PBE run on (001) KS₂Sb surface (C2/c), 11.9 Å film finished: mean distance to the nearest neighbour = 2.630 Å, distance between the film's outermost nuclei = 9.250 Å, shortest distance between two atoms = 2.368 Å
LDA run on ordered Si₁.₅Ge₀.₅C (P3m1), neutral Siᵢ defect, 24-atom cell finished: density of states within about 0.4 eV of the Fermi level = 0.197 states/eV per atom
PBEsol run on Ti3TaNi2Al6 (P2/m), (100) surface, 6.7 Å film finished: mean distance to the nearest neighbour = 2.544 Å, distance between the film's outermost nuclei = 4.977 Å, shortest distance between two atoms = 2.372 Å
SevenNet-l3i5 (machine-learned potential) run on Ag₃I₂Na₃O₂ (P4̄m2), neutral Oᵢ defect, 30-atom cell, from the pure elements finished: defect formation energy = -0.1 eV